Q: What does HSE06 give for NaBaAgS2 [I-4m2, #119]?
A: The net spin moment is 0.00 Bohr magnetons per atom.

Task: estimate the r2SCAN result for Mn6FeRu [R-3m, #166].
Answer: net spin moment 1.16 Bohr magnetons per atom

Q: What does r2SCAN give for SrPtCd2 [Cmcm]?
A: The net spin moment is 0.00 Bohr magnetons per atom.

Q: What does r2SCAN give for palladium oxide (PdO) [Fm-3m, #225]?
A: The net spin moment is 0.00 Bohr magnetons per atom.

Task: estimate the r2SCAN result for Na3Ca3AlP4 [P6_3mc, #186].
Answer: net spin moment 0.00 Bohr magnetons per atom

Q: What does r²SCAN+rVV10 give for copper titanate (CuTiO3) [P4/nmm, #129]?
A: The net spin moment is 0.00 Bohr magnetons per atom.

Task: estimate the r²SCAN+D4 result for Si3Br7 [P-1, #2].
Answer: net spin moment 0.00 Bohr magnetons per atom

Q: What does r²SCAN+rVV10 give for LiBF4 [P4/n]?
A: The net spin moment is 0.00 Bohr magnetons per atom.

Task: estimate the r2SCAN result for Na6AgCl8 [I4/mmm, #139].
Answer: net spin moment 0.00 Bohr magnetons per atom

Task: estimate the r2SCAN result for YHf2NbO8 [C2, #5].
Answer: net spin moment 0.00 Bohr magnetons per atom

Task: estimate the r2SCAN result for Sr2Ru3Si3 [P4/nmm].
Answer: net spin moment 0.00 Bohr magnetons per atom

Task: estimate the r2SCAN result for copper aluminum disulfide (CuAlS2) [R3m, #160].
Answer: net spin moment 0.00 Bohr magnetons per atom

Task: estimate the PBE result for PbPdF6 [R-3, #148].
Answer: net spin moment 0.25 Bohr magnetons per atom

Task: estimate the r²SCAN+U result for BaMoO3 [P4/mbm, #127].
Answer: net spin moment 0.00 Bohr magnetons per atom

Q: What does PBE give for TiFeH6 [P6_3mc, #186]?
A: The net spin moment is 0.00 Bohr magnetons per atom.

Q: What does r2SCAN give for LiMg2F5 [Cc, #9]?
A: The net spin moment is 0.00 Bohr magnetons per atom.

Task: estimate the r2SCAN result for Ba2FeSiO6 [P2_1, #4].
Answer: net spin moment 0.00 Bohr magnetons per atom

Task: estimate the r2SCAN result for Zr3Mn3C [Fd-3m, #227].
Answer: net spin moment 0.35 Bohr magnetons per atom

Task: estimate the r²SCAN+rVV10 result for LiEuAs [P63/mmc].
Answer: net spin moment 2.33 Bohr magnetons per atom

Task: estimate the r2SCAN result for Ba3PBr3 [Pmmm, #47].
Answer: net spin moment 0.00 Bohr magnetons per atom

Q: What does r²SCAN+rVV10 give for Cs2LuIO6 [Fm-3m, #225]?
A: The net spin moment is 0.00 Bohr magnetons per atom.

Q: What does r²SCAN+U+rVV10 give for Mn4AsBr5 [C2, #5]?
A: The net spin moment is 0.00 Bohr magnetons per atom.

Q: What does PBE give for TaVRu2 [Fm-3m]?
A: The net spin moment is 0.00 Bohr magnetons per atom.

Task: estimate the r2SCAN result for WReO4 [P21].
Answer: net spin moment 0.00 Bohr magnetons per atom